Relaxed structures from a DFT study of an O vacancy near the interface of SiO2 on the polar faces of GaN

They can include metastable forms and reference structures, such as a clean host or a free molecule. Learned potentials proposed many of the starting structures, and made any amorphous part.

A reaction's end (Ga79H8N75O72Si33, charge +2), relaxed in r2SCAN:
267
Lattice="11.4786 0 0 -0.4415 11.4701 0 0.483 -0.349 25.1699" pbc="T T T"
N 2.291 8.849 0.433
N 8.449 7.201 0.519
N 4.586 11.114 0.598
N 9.374 4.182 0.697
N 6.242 4.882 0.744
N 3.216 5.734 0.711
N 0.11 6.48 0.715
N 5.403 8.015 0.682
N 1.879 0.46 0.842
N 1.002 3.468 0.843
N 10.699 9.564 0.824
N 7.713 10.357 0.846
N 10.307 1.188 0.904
N 7.189 1.926 0.894
N 4.102 2.723 0.961
Ga 10.246 7.735 1.249
Ga 4.063 9.349 1.209
Ga 3.709 0.884 1.338
Ga 8.008 5.429 1.266
Ga 1.873 7.061 1.256
Ga 7.188 8.551 1.324
Ga 1.018 10.091 1.313
Ga 6.749 0.115 1.379
Ga 8.969 2.431 1.43
Ga 2.755 3.997 1.427
Ga 11.115 4.738 1.355
Ga 4.99 6.205 1.363
Ga 0.557 1.705 1.494
Ga 5.872 3.186 1.518
Ga 9.447 10.891 1.492
N 1.891 7.046 3.243
N 10.245 7.775 3.244
N 4.084 9.318 3.217
N 6.745 0.121 3.345
N 3.671 0.89 3.326
N 11.141 4.722 3.317
N 8.054 5.494 3.259
N 4.98 6.257 3.309
N 7.183 8.537 3.281
N 1.014 10.07 3.277
N 0.577 1.678 3.418
N 8.945 2.436 3.387
N 5.862 3.189 3.435
N 2.76 3.977 3.364
N 9.411 10.846 3.419
Ga 3.208 5.77 3.932
Ga 0.115 6.521 3.889
Ga 8.501 7.26 3.926
Ga 5.406 8.05 3.909
Ga 2.34 8.814 3.915
Ga 10.736 9.54 3.934
Ga 4.536 11.081 3.945
Ga 1.906 0.377 3.952
Ga 10.283 1.171 4.015
Ga 7.185 1.901 3.999
Ga 4.076 2.679 3.988
Ga 0.994 3.474 3.986
Ga 9.371 4.238 3.952
Ga 6.308 4.995 3.965
Ga 7.629 10.316 3.96
N 1.891 0.379 5.915
N 7.172 1.913 5.946
N 4.074 2.691 5.948
N 0.995 3.46 5.926
N 9.37 4.239 5.912
N 6.301 4.996 5.921
N 3.224 5.759 5.886
N 0.126 6.517 5.872
N 8.503 7.273 5.904
N 5.422 8.047 5.897
N 2.345 8.823 5.886
N 10.744 9.555 5.898
N 7.633 10.321 5.931
N 4.542 11.089 5.921
N 10.284 1.161 5.972
Ga 6.751 0.127 6.549
Ga 3.647 0.893 6.537
Ga 8.938 2.449 6.527
Ga 5.853 3.211 6.539
Ga 2.749 3.991 6.54
Ga 11.146 4.729 6.515
Ga 4.978 6.262 6.544
Ga 1.905 7.032 6.487
Ga 10.276 7.786 6.513
Ga 7.186 8.544 6.547
Ga 4.103 9.31 6.545
Ga 9.416 10.818 6.527
Ga 0.593 1.671 6.55
Ga 8.05 5.498 6.566
Ga 1.013 10.078 6.553
N 1.933 7.036 8.426
N 6.764 0.134 8.527
N 3.643 0.897 8.502
N 0.608 1.666 8.523
N 8.923 2.448 8.469
N 5.844 3.22 8.5
N 2.723 4.005 8.492
N 11.142 4.711 8.472
N 8.033 5.492 8.547
N 4.987 6.258 8.522
N 10.276 7.792 8.483
N 4.119 9.313 8.539
N 1.015 10.086 8.545
N 9.438 10.809 8.499
N 7.201 8.553 8.552
Ga 10.274 1.174 9.003
Ga 0.169 6.51 8.987
Ga 7.164 1.947 9.114
Ga 4.049 2.723 9.052
Ga 9.38 4.213 9.116
Ga 8.535 7.257 9.129
Ga 5.435 8.014 9.134
Ga 2.326 8.785 9.121
Ga 7.679 10.355 9.124
Ga 4.541 11.129 9.101
Ga 1.908 0.389 9.201
Ga 0.983 3.461 9.163
Ga 6.262 4.975 9.217
Ga 3.214 5.763 9.166
Ga 10.752 9.539 9.186
N 10.241 1.185 10.895
N 3.99 2.752 10.946
N 0.234 6.515 10.863
N 7.13 1.946 11.081
N 9.364 4.209 11.072
N 3.236 5.763 11.101
N 2.368 8.788 11.081
N 7.749 10.371 11.148
N 4.534 11.146 11.101
N 0.91 3.443 11.207
N 6.217 4.948 11.249
N 8.534 7.248 11.153
N 5.469 8.043 11.208
N 1.928 0.399 11.281
N 10.797 9.486 11.252
Ga 4.111 9.343 11.448
Ga 7.261 8.584 11.543
Ga 8.927 2.417 11.646
Ga 11.111 4.848 11.599
Ga 6.774 0.165 11.679
Ga 3.736 1.042 11.721
Ga 0.458 1.596 11.661
Ga 5.718 3.11 11.711
Ga 10.377 7.604 11.652
Ga 9.575 10.918 11.677
Ga 2.727 3.996 11.791
Ga 8.013 5.426 11.753
Ga 1.903 6.992 11.783
Ga 1.108 10.03 11.911
Ga 4.914 6.247 11.956
O 10.621 6.094 13.069
O 10.936 0.32 13.211
O 4.894 2.012 13.213
H 2.766 3.93 13.317
H 1.696 6.928 13.295
O 8.926 2.033 13.426
O 6.166 11.239 13.429
O 8.154 5.378 13.556
O 1.512 9.773 13.658
O 4.859 6.465 13.785
H 7.471 9.117 13.898
Si 9.844 1.005 14.247
Si 9.573 5.659 14.236
Si 7.093 10.484 14.454
Si 4.949 2.377 14.815
O 8.489 11.219 14.812
O 6.04 3.598 14.915
O 3.128 8.038 14.974
Si 2.38 9.469 14.962
O 3.586 10.577 15.012
O 10.099 4.387 15.061
Si 3.969 6.667 15.123
O 9.494 6.972 15.238
O 2.922 5.432 15.306
O 3.498 2.834 15.363
O 10.588 1.772 15.451
O 5.473 1.145 15.734
O 0.976 3.577 15.653
O 6.151 10.188 15.771
Si 10.896 3.29 15.948
Si 2.515 3.999 15.933
Si 4.732 11.052 16.038
O 7.371 5.774 16.058
Si 6.754 4.24 16.217
O 1.492 9.587 16.298
O 4.855 6.797 16.529
Si 8.467 6.883 16.455
H 7.12 8.988 16.502
O 7.895 3.24 16.749
O 8.005 8.57 16.745
O 10.445 9.773 16.844
O 5.614 4.428 17.35
O 10.363 3.383 17.493
O 2.62 4.102 17.517
Si 0.476 9.564 17.522
O 4.288 10.768 17.548
Si 9.042 9.73 17.607
O 8.085 11.006 17.738
Si 5.261 5.934 17.871
O 9.103 6.597 17.886
Si 8.843 3.215 18.08
O 0.509 8.144 18.303
O 0.815 10.794 18.529
O 6.606 6.463 18.671
O 8.612 1.848 18.898
Si 2.736 4.859 18.925
O 4.039 5.84 18.904
Si 4.885 -0.177 19.086
Si 8.007 0.367 19.087
O 8.38 4.423 19.065
Si 8.133 6.02 19.093
O 9.371 9.227 19.083
O 6.421 0.318 19.195
O 1.442 5.788 19.201
O 3.973 1.144 19.281
Si 0.991 7.288 19.608
O 2.919 3.657 19.96
O 4.05 10.03 20.034
Si 1.183 -0.128 20.072
O 2.274 8.043 20.226
O 1.636 1.409 20.269
Si 3.121 2.098 20.301
O 8.141 11.091 20.404
O 8.595 6.673 20.472
Si 9.437 10.133 20.461
O 10.688 11.136 20.534
O 11.228 7.135 20.655
Si 2.874 9.362 20.954
O 1.687 10.46 21.026
Si 9.786 7.367 21.342
O 9.508 8.955 21.532
O 3.958 2.181 21.669
O 5.352 0.031 22.32
O 3.238 8.919 22.47
Si 4.834 1.465 22.81
O 9.664 6.735 22.841
O 5.73 8.948 23.386
O 4.921 4.463 23.495
O 11.062 4.576 23.532
O 2.326 5.029 23.55
O 1.115 7.633 23.496
O 6.049 2.228 23.571
O 9.769 2.218 23.611
O 8.363 4.413 23.627
O 1.116 1.178 23.716
O 6.969 6.552 23.651
O 7.784 -0.261 23.794
O 4.27 6.903 23.794
O 8.319 8.622 23.836
Si 2.279 8.688 23.784
O 9.905 10.646 23.814
Ga 5.597 10.686 23.772
O 3.697 1.016 23.945
Ga 0.762 5.882 23.925
O 1.631 10.189 23.862
Si 9.789 3.758 24.04
Ga 6.603 3.999 23.964
Si 8.52 7.035 23.955
Ga 10.851 0.887 24.1
Si 3.775 5.372 24.081
Si 5.73 7.552 24.078
Si 8.441 10.16 24.245
Si 2.304 0.268 24.251
H 7.644 1.546 25.037
H 1.494 3.066 24.989
H 11.126 9.337 24.977
H 4.667 2.402 25.116

A reaction's end (Ga79H8N75O72Si33, charge +2), relaxed in r2SCAN:
267
Lattice="11.4786 0 0 -0.4415 11.4701 0 0.483 -0.349 25.1699" pbc="T T T"
N 2.274 8.858 0.439
N 8.433 7.212 0.513
N 4.576 11.123 0.585
N 9.363 4.188 0.693
N 6.231 4.893 0.743
N 3.209 5.743 0.699
N 0.098 6.482 0.709
N 5.39 8.031 0.668
N 0.994 3.472 0.844
N 10.683 9.566 0.827
N 7.701 10.369 0.837
N 1.856 0.457 0.867
N 10.298 1.195 0.902
N 7.18 1.934 0.89
N 4.093 2.732 0.968
Ga 1.862 7.066 1.245
Ga 10.233 7.738 1.238
Ga 4.052 9.362 1.197
Ga 3.697 0.888 1.322
Ga 11.105 4.741 1.349
Ga 7.999 5.438 1.256
Ga 4.982 6.22 1.349
Ga 7.176 8.563 1.311
Ga 1 10.09 1.325
Ga 6.735 0.123 1.367
Ga 8.96 2.436 1.423
Ga 2.746 4.006 1.419
Ga 0.543 1.711 1.501
Ga 5.866 3.194 1.514
Ga 9.434 10.897 1.483
N 1.888 7.05 3.233
N 10.24 7.779 3.236
N 4.08 9.322 3.208
N 6.743 0.125 3.339
N 3.666 0.892 3.322
N 11.137 4.723 3.315
N 8.053 5.495 3.251
N 4.979 6.262 3.297
N 7.18 8.541 3.272
N 1.007 10.072 3.288
N 0.571 1.681 3.425
N 8.944 2.436 3.383
N 5.863 3.191 3.433
N 2.756 3.98 3.36
N 9.406 10.85 3.414
Ga 9.367 4.236 3.946
Ga 3.208 5.776 3.914
Ga 0.112 6.526 3.874
Ga 8.498 7.262 3.913
Ga 5.403 8.055 3.896
Ga 2.339 8.816 3.906
Ga 10.727 9.542 3.93
Ga 4.534 11.083 3.932
Ga 1.903 0.38 3.951
Ga 10.278 1.171 4.013
Ga 7.187 1.902 3.995
Ga 4.077 2.679 3.973
Ga 0.992 3.476 3.983
Ga 6.307 4.999 3.952
Ga 7.626 10.319 3.952
N 1.893 0.38 5.925
N 7.187 1.91 5.947
N 4.087 2.687 5.938
N 1.001 3.456 5.929
N 9.373 4.228 5.909
N 6.306 4.994 5.909
N 3.23 5.762 5.868
N 0.13 6.523 5.858
N 8.508 7.269 5.891
N 5.425 8.047 5.885
N 2.348 8.824 5.88
N 10.741 9.558 5.894
N 7.639 10.318 5.925
N 4.548 11.086 5.911
N 10.29 1.156 5.974
Ga 6.756 0.123 6.537
Ga 3.659 0.889 6.522
Ga 8.952 2.437 6.539
Ga 5.868 3.209 6.527
Ga 2.766 3.994 6.509
Ga 11.148 4.737 6.49
Ga 4.985 6.261 6.524
Ga 1.91 7.032 6.472
Ga 10.277 7.788 6.502
Ga 7.191 8.539 6.533
Ga 4.107 9.309 6.535
Ga 1.012 10.071 6.543
Ga 9.417 10.819 6.534
Ga 0.591 1.668 6.554
Ga 8.056 5.495 6.551
N 11.149 4.727 8.442
N 1.948 7.032 8.412
N 6.775 0.124 8.513
N 3.666 0.888 8.495
N 8.955 2.421 8.495
N 5.871 3.211 8.494
N 2.757 4.009 8.458
N 8.048 5.48 8.528
N 5.002 6.248 8.501
N 10.283 7.798 8.469
N 7.208 8.536 8.53
N 4.126 9.309 8.533
N 1.013 10.072 8.539
N 9.44 10.808 8.511
N 0.613 1.666 8.556
Ga 4.071 2.72 9.024
Ga 0.177 6.524 8.97
Ga 10.283 1.141 9.07
Ga 7.184 1.926 9.112
Ga 1.011 3.504 9.091
Ga 9.397 4.209 9.097
Ga 3.234 5.765 9.146
Ga 8.549 7.245 9.115
Ga 5.444 8.002 9.115
Ga 2.333 8.779 9.111
Ga 7.676 10.334 9.118
Ga 4.565 11.117 9.096
Ga 1.933 0.365 9.153
Ga 6.282 4.973 9.201
Ga 10.743 9.538 9.205
N 0.252 6.534 10.842
N 4.02 2.746 10.92
N 10.308 1.13 11.023
N 9.398 4.197 11.043
N 7.169 1.911 11.08
N 0.969 3.514 11.119
N 3.262 5.765 11.081
N 8.55 7.228 11.124
N 2.373 8.79 11.075
N 7.716 10.329 11.107
N 4.562 11.13 11.117
N 6.243 4.945 11.238
N 5.465 8.017 11.175
N 10.774 9.487 11.249
N 1.954 0.389 11.275
Ga 0.576 1.694 11.411
Ga 4.122 9.322 11.432
Ga 7.256 8.544 11.515
Ga 11.129 4.867 11.572
Ga 6.807 0.13 11.708
Ga 3.762 1.031 11.669
Ga 8.967 2.42 11.652
Ga 5.764 3.105 11.659
Ga 8.049 5.411 11.746
Ga 10.387 7.599 11.656
Ga 2.773 4.01 11.763
Ga 1.917 6.985 11.771
Ga 9.486 10.846 11.805
Ga 1.081 10.006 11.887
Ga 4.93 6.242 11.954
O 10.65 6.068 13.039
O 4.944 2.028 13.177
H 2.783 3.89 13.29
H 1.737 6.88 13.282
O 8.908 2.181 13.43
O 8.2 5.37 13.543
O 6.303 11.107 13.455
O 1.362 9.678 13.645
O 9.648 11.231 13.576
H 7.214 7.989 13.682
H 7.275 8.746 13.708
O 4.842 6.479 13.784
Si 9.627 5.618 14.239
Si 9.553 1.056 14.38
Si 4.981 2.458 14.742
O 6.112 3.601 14.874
Si 6.931 -0.018 14.978
O 10.181 4.321 15
O 3.132 8.08 14.969
Si 2.214 9.418 14.966
Si 3.968 6.69 15.14
O 3.277 10.686 15.066
O 10.704 1.736 15.293
O 2.946 5.418 15.314
O 9.601 6.887 15.251
O 8.334 0.575 15.383
O 3.576 2.814 15.416
O 5.565 1.042 15.519
O 1.043 3.53 15.689
Si 10.948 3.221 15.906
O 5.815 10.293 15.897
Si 2.559 3.994 15.977
O 7.404 5.806 16.019
Si 6.806 4.296 16.188
Si 4.385 11.029 16.157
O 1.358 9.466 16.31
Si 8.534 6.918 16.461
O 4.824 6.807 16.552
O 7.903 3.252 16.721
O 8.108 8.47 16.677
O 10.369 9.888 16.922
O 5.609 4.433 17.27
O 10.369 3.26 17.436
O 2.684 4.077 17.558
Si 0.37 9.605 17.561
Si 8.906 9.59 17.56
O 3.899 11.044 17.642
O 7.949 10.872 17.753
Si 5.288 5.922 17.869
O 9.156 6.43 17.865
Si 8.85 3.139 18.052
O 0.414 8.209 18.387
O 0.843 10.839 18.52
O 6.644 6.374 18.677
O 8.573 1.754 18.822
Si 2.739 4.886 18.949
O 4.082 5.807 18.93
Si 7.941 0.283 19.049
O 6.34 0.308 19.135
O 8.411 4.316 19.084
O 1.456 5.85 19.126
Si 8.18 5.925 19.073
O 9.263 9.129 19.069
Si 4.78 -0.067 19.194
O 3.97 1.287 19.484
Si 0.963 7.31 19.622
Si 1.111 -0.118 20.067
O 2.797 3.726 20.051
O 3.971 10.091 20.07
O 2.252 8.056 20.249
O 1.549 1.425 20.32
Si 2.999 2.178 20.436
Si 9.36 10.069 20.402
O 8.058 11.033 20.393
O 8.625 6.581 20.465
O 10.605 11.097 20.451
O 11.243 7.085 20.703
Si 2.802 9.393 20.976
O 1.595 10.468 21.049
Si 9.776 7.332 21.332
O 9.487 8.921 21.512
O 3.776 2.263 21.844
O 5.335 0.11 22.285
O 3.201 8.972 22.492
Si 4.771 1.5 22.851
O 9.65 6.733 22.851
O 5.708 8.972 23.368
O 4.926 4.518 23.466
O 11.054 4.566 23.527
O 2.317 5.036 23.545
O 1.101 7.63 23.501
O 9.753 2.218 23.613
O 5.985 2.256 23.62
O 8.348 4.412 23.625
O 6.951 6.569 23.644
O 1.116 1.192 23.73
Ga 5.576 10.717 23.727
O 7.765 -0.245 23.785
O 4.243 6.936 23.792
O 8.296 8.637 23.831
Si 2.248 8.697 23.798
O 9.891 10.656 23.814
Ga 0.746 5.88 23.913
Si 8.503 7.051 23.947
O 1.56 10.18 23.895
O 3.705 0.937 24.005
Si 9.774 3.76 24.035
Ga 6.587 4.024 23.963
Ga 10.845 0.894 24.094
Si 3.765 5.396 24.066
Si 5.712 7.576 24.062
Si 8.424 10.175 24.234
Si 2.275 0.252 24.278
H 7.636 1.557 25.033
H 1.483 3.062 24.99
H 11.12 9.343 24.98
H 4.685 2.416 25.125

A reaction's end (Ga79H8N75O72Si33, charge +2), relaxed in HSE06:
267
Lattice="11.4786 0 0 -0.4415 11.4701 0 0.483 -0.349 25.1699" pbc="T T T"
N 2.304 8.861 0.442
N 8.461 7.216 0.522
N 4.6 11.128 0.606
N 9.389 4.195 0.703
N 6.255 4.894 0.747
N 3.233 5.745 0.713
N 0.125 6.489 0.725
N 5.417 8.031 0.688
N 10.713 9.576 0.831
N 1.893 0.469 0.855
N 10.321 1.2 0.911
N 7.206 1.938 0.9
N 1.018 3.479 0.852
N 7.727 10.368 0.858
N 4.119 2.733 0.967
Ga 4.078 9.364 1.211
Ga 3.725 0.896 1.344
Ga 8.021 5.441 1.263
Ga 1.889 7.072 1.257
Ga 10.262 7.747 1.25
Ga 7.203 8.563 1.326
Ga 1.032 10.101 1.318
Ga 6.763 0.129 1.383
Ga 8.985 2.444 1.433
Ga 2.773 4.007 1.427
Ga 11.131 4.747 1.361
Ga 5.006 6.218 1.361
Ga 0.571 1.716 1.498
Ga 5.889 3.198 1.519
Ga 9.462 10.904 1.494
N 1.911 7.06 3.241
N 10.263 7.789 3.244
N 4.104 9.331 3.216
N 6.766 0.134 3.348
N 3.69 0.902 3.33
N 11.16 4.734 3.322
N 8.074 5.506 3.256
N 5.001 6.27 3.306
N 7.203 8.549 3.282
N 1.033 10.083 3.282
N 0.595 1.691 3.421
N 8.966 2.448 3.389
N 5.885 3.202 3.435
N 2.78 3.99 3.365
N 9.43 10.86 3.421
Ga 3.229 5.785 3.923
Ga 0.135 6.535 3.882
Ga 8.521 7.271 3.922
Ga 5.426 8.063 3.904
Ga 2.361 8.827 3.91
Ga 10.754 9.553 3.932
Ga 4.557 11.092 3.941
Ga 1.924 0.391 3.952
Ga 10.303 1.184 4.015
Ga 7.208 1.914 3.999
Ga 4.1 2.692 3.981
Ga 1.015 3.486 3.986
Ga 9.389 4.248 3.951
Ga 6.329 5.008 3.96
Ga 7.65 10.328 3.959
N 1.913 0.395 5.917
N 7.203 1.926 5.945
N 4.105 2.704 5.938
N 1.02 3.473 5.929
N 9.392 4.246 5.911
N 6.326 5.008 5.914
N 3.249 5.777 5.874
N 0.15 6.535 5.862
N 8.527 7.283 5.899
N 5.447 8.061 5.89
N 2.368 8.837 5.879
N 10.765 9.57 5.893
N 7.66 10.333 5.928
N 4.567 11.101 5.914
N 10.31 1.175 5.973
Ga 6.776 0.141 6.538
Ga 3.676 0.907 6.521
Ga 8.967 2.456 6.535
Ga 5.884 3.224 6.532
Ga 2.783 4.008 6.516
Ga 11.166 4.749 6.497
Ga 5.004 6.275 6.53
Ga 1.928 7.047 6.477
Ga 10.299 7.801 6.503
Ga 7.21 8.556 6.538
Ga 4.127 9.323 6.535
Ga 1.036 10.088 6.541
Ga 9.44 10.834 6.527
Ga 0.614 1.684 6.551
Ga 8.074 5.508 6.56
N 11.161 4.74 8.449
N 1.958 7.051 8.415
N 6.792 0.147 8.509
N 3.678 0.914 8.482
N 0.636 1.685 8.542
N 8.961 2.447 8.484
N 5.881 3.231 8.494
N 2.77 4.027 8.463
N 8.062 5.498 8.54
N 5.019 6.269 8.504
N 10.3 7.811 8.468
N 7.227 8.561 8.541
N 4.144 9.326 8.526
N 1.04 10.096 8.528
N 9.465 10.828 8.497
Ga 10.301 1.173 9.036
Ga 4.085 2.737 9.032
Ga 0.191 6.535 8.975
Ga 7.194 1.951 9.115
Ga 1.025 3.516 9.098
Ga 9.409 4.222 9.11
Ga 3.248 5.785 9.143
Ga 8.565 7.265 9.11
Ga 5.458 8.025 9.114
Ga 2.352 8.8 9.109
Ga 7.702 10.368 9.107
Ga 4.573 11.143 9.082
Ga 1.955 0.388 9.161
Ga 6.29 4.988 9.208
Ga 10.775 9.555 9.183
N 4.028 2.768 10.925
N 0.253 6.542 10.851
N 10.315 1.177 10.962
N 7.167 1.939 11.082
N 0.967 3.525 11.123
N 9.399 4.209 11.065
N 3.274 5.793 11.075
N 8.56 7.256 11.132
N 2.395 8.814 11.067
N 7.761 10.375 11.109
N 4.557 11.162 11.067
N 6.244 4.959 11.24
N 5.487 8.053 11.185
N 10.815 9.496 11.214
N 1.971 0.416 11.266
Ga 0.578 1.7 11.423
Ga 4.141 9.363 11.425
Ga 7.278 8.591 11.471
Ga 11.133 4.881 11.579
Ga 10.398 7.628 11.636
Ga 6.796 0.154 11.685
Ga 3.781 1.059 11.708
Ga 8.968 2.417 11.663
Ga 5.757 3.115 11.689
Ga 8.045 5.435 11.738
Ga 9.564 10.887 11.731
Ga 2.777 4.033 11.751
Ga 1.932 7.014 11.758
Ga 1.11 10.039 11.892
Ga 4.94 6.266 11.951
O 10.632 6.101 13.061
O 4.897 1.996 13.191
H 2.774 3.935 13.281
H 1.724 6.914 13.273
O 10.549 -0.07 13.407
O 8.902 2.034 13.424
O 6.104 11.064 13.38
O 8.174 5.383 13.537
O 1.467 9.718 13.635
O 4.821 6.489 13.778
H 7.624 9.203 14.1
Si 9.587 5.651 14.229
Si 9.679 0.949 14.319
Si 6.999 10.496 14.554
Si 4.922 2.35 14.798
O 6.023 3.558 14.915
O 10.105 4.374 15.046
O 3.089 8.03 15.01
Si 2.299 9.438 14.964
O 3.454 10.587 15.047
O 8.591 0.005 15.096
Si 3.936 6.66 15.124
O 3.473 2.826 15.326
O 2.899 5.415 15.289
O 9.479 6.943 15.25
O 10.598 1.748 15.384
O 5.413 1.102 15.706
O 0.961 3.556 15.657
O 5.988 10.112 15.789
Si 10.88 3.249 15.92
Si 2.497 3.983 15.92
O 7.349 5.73 16.048
Si 4.623 11.029 16.057
Si 6.731 4.2 16.217
O 1.376 9.538 16.273
O 4.825 6.755 16.533
Si 8.442 6.834 16.454
H 7.054 8.887 16.53
O 7.869 3.204 16.751
O 7.947 8.507 16.765
O 10.356 9.75 16.867
O 5.592 4.39 17.344
O 10.334 3.318 17.464
O 2.622 4.083 17.502
Si 0.395 9.548 17.521
Si 8.958 9.682 17.631
O 4.196 10.793 17.575
O 7.98 10.93 17.784
Si 5.239 5.89 17.871
O 9.075 6.545 17.883
Si 8.824 3.162 18.071
O 0.457 8.141 18.32
O 0.752 10.787 18.51
O 6.587 6.404 18.673
O 8.581 1.796 18.887
Si 2.705 4.834 18.914
O 4.024 5.793 18.912
Si 4.83 -0.174 19.11
Si 7.948 0.331 19.11
O 8.377 4.37 19.063
Si 8.116 5.964 19.092
O 9.305 9.183 19.101
O 6.364 0.312 19.229
O 1.416 5.777 19.164
O 3.929 1.147 19.312
Si 0.961 7.266 19.599
O 2.837 3.635 19.96
O 3.999 10.028 20.049
Si 1.129 -0.159 20.06
O 2.253 8.004 20.217
O 1.594 1.369 20.295
Si 3.064 2.087 20.323
O 8.092 11.062 20.426
O 8.584 6.622 20.467
Si 9.386 10.103 20.464
O 10.633 11.109 20.516
O 11.21 7.104 20.657
Si 2.828 9.332 20.945
O 1.616 10.399 20.999
Si 9.764 7.338 21.333
O 9.479 8.924 21.529
O 3.91 2.188 21.687
O 5.354 0.063 22.332
O 3.213 8.906 22.458
Si 4.818 1.488 22.813
O 9.644 6.734 22.84
O 5.721 8.968 23.4
O 4.943 4.513 23.484
O 11.068 4.596 23.542
O 1.116 7.645 23.53
O 9.791 2.236 23.62
O 6.025 2.262 23.569
O 8.372 4.42 23.643
O 2.344 5.048 23.559
O 1.127 1.18 23.739
O 6.971 6.571 23.66
O 7.791 -0.249 23.816
O 4.271 6.933 23.815
Si 2.287 8.693 23.795
Ga 5.605 10.709 23.773
O 9.907 10.656 23.833
Ga 0.778 5.889 23.936
O 8.316 8.636 23.851
O 1.658 10.2 23.875
O 3.705 1.027 23.963
Si 9.801 3.773 24.048
Ga 6.61 4.019 23.963
Si 8.52 7.05 23.962
Ga 10.861 0.896 24.106
Si 3.79 5.397 24.085
Si 5.736 7.573 24.088
Si 2.317 0.275 24.269
Si 8.447 10.171 24.262
H 7.664 1.554 25.046
H 1.509 3.073 25
H 11.141 9.35 24.987
H 4.689 2.403 25.123
